1. Ir(cod)(Cp)* → Ir(cyclo[CCHCHCHCH])(cod)* + H* on Ir(211), cod: 1,5-cyclooctadiene: rev-vdW-DF2 (remark: this method missed its lab check; the barrier may be far too high, as the path may not begin at the reactant's lowest pose; DFT didn't follow the whole path) E_TS relative to the gas-phase reactant -2.82 eV
2. reaction Rh(acac)(cod)* → Rh(cyclo[CH2CH2CHCHCH2CHCHCH])(acac)* + H* on Rh(111) precovered with 23.5 B per nm², 1.57 nm² cell, acac: acetylacetonate, cod: 1,5-cyclooctadiene: optB88-vdW//rev-vdW-DF2 (remark: the same calculation in rev-vdW-DF2 missed its lab check on clean surfaces' barriers; the layer has a lower arrangement that the search missed; the surface itself rearranges; the search may have missed a lower arrangement of the layer) E_TS relative to the gas-phase reactant -0.90 eV
3. elementary step HCHO* ⟶ CH2* + O* on a Ru(0001) surface precovered with 4-isopropyltoluene at 0.6 nm⁻², 1.59 nm² cell, cymene: p-cymene: RPBE//rev-vdW-DF2 (remark: any barrier to entering the layer is left out) E_TS relative to the gas-phase reactant 0.37 eV